Computed values

Q: What does r2SCAN+rVV10 give for a Br atom (bonded to 2 In of the surface) of reacted HBr (split into Br (on In) and H (on O)) on uncovered (111) face of In<sub>2</sub>O<sub>3</sub> in its bixbyite form (surface concentration Γ = 0.56 nm⁻²) (remark: other products may be lower)?
A: The shortest Br–In bond length to the surface is 2.81 Å, the maximum Br–In bond distance to the substrate is 2.96 Å and the perpendicular height above the outermost heavy atom of the adsorbate-free substrate is 1.0 Å.